rSCAN gives RbKH2I4 (space group I422, tetragonal) (remark: doubtful: it includes the strain energy of another functional's geometry) a mixing energy relative to KHI2 and RbHI2 in the I4/mcm structure of 2.196 meV/atom.